DFT results

We ran optB86b-vdW on FePt₃Zr₂ in R3̄m, no. 166 (remark: doubtful) and found that its N(E) within ~0.2 eV of EF is 1.319 states/eV per atom. When CdNiPb₈ in C222, no. 21 is calculated with PET-OMat-S (machine-learned potential), the E_f is 0.0 eV/atom. We ran DFT (PBEsol) on Al₆CoCu₂Mn₃ in P4/mmm, no. 123 (at p = 10 GPa) and found that its lattice constant a is 2.776 Å, its cell parameter along the c axis is 18.32 Å, its mass density is 6.029 g/cc, its average nearest-neighbor distance is 2.474 Å, its shortest bond length from Al to its first coordination sphere is 2.409 Å and its longest Al–neighbour distance in the first coordination sphere is 2.793 Å. When BaPd₅ in P6/mmm, no. 191 is calculated with MACE-MPA-0 (machine-learned potential), the arithmetic mean of the Voigt and Reuss shear moduli is 39.00 GPa, the VRH Young's modulus is 101.5 GPa, the second-order elastic constant C11 is 122.4 GPa, the second-order elastic constant C12 is 60.05 GPa, the second-order elastic constant C13 is 62.90 GPa and the second-order elastic constant C33 is 157.4 GPa.